Simulation summary

1. HBr-dosed m-ZrO2(-111), initially clean, at an uptake of 3.0 HBr nm⁻², in-plane supercell area: 1.33 nm2: r2SCAN+rVV10 (remark: a rebuilt layer, which a real surface needn't reach; from a provisional projection) arithmetic mean of the Br-Zr ICOHP over added Br atoms bonded to 1 Zr -2.91 eV, mean ICOBI per Br–Zr bond, added Br with 1 Zr neighbours 0.53